Computed values

- ScTiC₂ (R3̄m), (101̄4) facet: r²SCAN (remark: on (10−14), N next to Sc, H to C and Sc) Ea(NH₃* dissociation, r2SCAN) 0.79 eV, r²SCAN transition state energy for dissociative chemisorption of NH₃ -0.02 eV
- Zr₅C₄N (R3̄m), (101̄10) facet: r²SCAN (remark: on (1 0 −1 10), N next to Zr, H to C and Zr) Ea(NH₃* dissociation, r2SCAN) 0.81 eV, r²SCAN transition state energy for dissociative chemisorption of NH₃ -0.08 eV
- Al₄BiSb₃ (I4̄2m), (102) facet: r²SCAN (remark: on (102), N next to Al, H to Sb) Ea(NH₃* dissociation, r2SCAN) 1.42 eV, r²SCAN transition state energy for dissociative chemisorption of NH₃ -0.08 eV, final-state energy for NH₃ dissociation onto adjacent sites (r2SCAN) -0.50 eV
- Mn₂CoSn (Imm2), (112) facet: r²SCAN (remark: on the second side of (112), nearest to Mn) Ea(NH₃* dissociation, r2SCAN) 0.94 eV, dissociative adsorption barrier of gas-phase NH₃ (r2SCAN) 0.30 eV, r²SCAN transition state energy for dissociative chemisorption of NH₃ 0.3 eV
- ScCu₁₄Al (Pmm2), (122) facet: r²SCAN (remark: on the second side of (122), N next to Sc, H to Cu and Sc) Ea(NH₃* dissociation, r2SCAN) 1.11 eV, r²SCAN transition state energy for dissociative chemisorption of NH₃ -0.29 eV
- Sr5Bi3O (I4/mcm), (100) surface: r²SCAN (remark: on (100), N next to Sr, H to Bi and Sr) Ea(NH₃* dissociation, r2SCAN) 1.01 eV, dissociative adsorption barrier of gas-phase NH₃ (r2SCAN) 0.13 eV, final-state energy for NH₃ dissociation onto adjacent sites (r2SCAN) -1.19 eV, r²SCAN transition state energy for dissociative chemisorption of NH₃ 0.13 eV
- Li₃Mg₂₂ZrGe₁₃ (R3), (134̄1) facet: r²SCAN (remark: on the Mg12Zr side of (13−41), N next to Zr, H to Ge and Zr) Ea(NH₃* dissociation, r2SCAN) 0.91 eV, r²SCAN transition state energy for dissociative chemisorption of NH₃ -0.62 eV, final-state energy for NH₃ dissociation onto adjacent sites (r2SCAN) -1.27 eV
- HfTiBC (Cmcm), (010) facet: r²SCAN (remark: on the Ti side of (010), N next to Ti, H to B and Ti) Ea(NH₃* dissociation, r2SCAN) 0.74 eV, r²SCAN transition state energy for dissociative chemisorption of NH₃ -0.25 eV